Simulation summary

According to HSE06, Sc4InSiC2 (#187) has a calculated energy band gap of 0.00 eV. According to PBEsol, alpha-Zr (#194) (+1.5% shear strain between [11-20] and [0001]) has an electronic density of states near the Fermi level (within about 0.2 eV) of 1.111 states/eV per atom, a Fermi velocity averaged over the Fermi surface of 2.895 10⁵ m/s, an intraband plasma frequency ω_p (isotropic average) of 4.146 eV, a product of resistivity and electron mean free path, averaged over directions of 12.42 10⁻¹⁶ Ω m², an energy relative to the unstrained structure of 0.262 meV per atom and a shear stress σ_s of 0.297 GPa. At the r²SCAN level, Cs2PdH4 (#136) (+3.6% uniaxial strain along [001], other dimensions held) shows a calculated energy band gap of 3.15 eV. At the r²SCAN level, ZrMoN (#129) (at 16 GPa) shows an a-axis lattice constant of 3.157 Å, a unit cell dimension c of 7.661 Å, a calculated density of 8.749 g/cm3, an avg. NN distance r_NN of 2.181 Å, a d_min(N–first shell) of 2.157 Å and a maximum distance from N to its first-shell neighbors of 2.240 Å. At the HSE06 level, LiCuAl2Se4 (#82) shows a cell volume per atom of 22.4 A^3/atom. According to BEEF-vdW, Hf2Ti3MoN6 (#164) has a calculated energy band gap of 0.00 eV. According to r2SCAN+rVV10+SOC, TeSe3O8 (#40) (-1% uniaxial strain along [010]) has an energy relative to the unstrained structure of 0.138 meV per atom and an applied uniaxial stress (σ > 0 for tension) of -0.302 GPa. According to HSE06, AgCu2AsSe4 (I-42m) has a heat of formation of -0.22 eV/atom. At the OFR2 level, ordered Ta0.5Nb0.5Au5 (#12) shows a cell volume per atom of 17.3 A^3/atom. At the HSE06 level, ordered LiIn0.5Al0.5Se2 (#82) shows a cell volume per atom of 24.7 A^3/atom. At the PBE0 level, NaAlAsH (#186) (at 6 GPa) shows a cell volume per atom of 16.4 A^3/atom. According to PBEsol, AgZnHgI5 (#1) has a conduction-band effective mass of 0.34 m_e. At the SevenNet-l3i5 (machine-learned potential) level, ordered AlP0.25As0.25Sb0.5 (#25) shows a cell volume per atom of 26.0 A^3/atom. At the rev-vdW-DF2 level, rock-salt PbSe (Fm-3m) (+0.5% biaxial strain in the (110) plane) shows a lowest zone-center optical phonon frequency (negative if imaginary) of 40.38 cm^-1. At the HSE06+D3(BJ) level, AuGaTe2 (#1) shows a calculated smallest direct gap of 1.342 eV. At the HSE12 level, MnRh2Ga (#225) shows a calculated energy band gap of 0.00 eV. According to PBEsol, CaGeF6 (#225) (remark: without LO-TO splitting) has a top zone-centre optical mode of 648 cm^-1. According to optB88-vdW, Rh2Cu3 (#139) (at 16 GPa) has an electronic density of states near the Fermi level (within about 0.2 eV) of 1.339 states/eV per atom and a highest spin moment of any atom of 0.014 μB. At the LDA level, ordered K0.5Li0.5AlSi (#99) shows an electronic density of states near the Fermi level (within about 0.2 eV) of 0.153 states/eV per atom. At the r²SCAN level, OsRuFe2P8 (#12) shows a heat of formation of -0.52 eV/atom. At the PBEsol level, AlGa2Ge (P4/mmm) (remark: doubtful) shows a Fermi velocity averaged over the Fermi surface of 11.42 10⁵ m/s. At the r²SCAN level, SrIrFeGe2 (#22) shows an a-axis lattice constant of 5.874 Å, a lattice constant b of 5.872 Å, a unit cell dimension c of 10.93 Å, a calculated density of 8.469 g/cm3, an avg. NN distance r_NN of 2.623 Å and an average distance from Sr to its 16 nearest neighbors of 3.345 Å. According to PBEsol, W3V (#65) has a polycrystalline shear wave velocity of 2.780 km/s and a θ_D from the mean sound velocity of 374.8 K. At the r²SCAN level, ordered Sr0.8Ba0.2S (#139) shows an a-axis lattice constant of 4.338 Å, a unit cell dimension c of 30.60 Å, a calculated density of 3.737 g/cm3 and an avg. NN distance r_NN of 3.013 Å.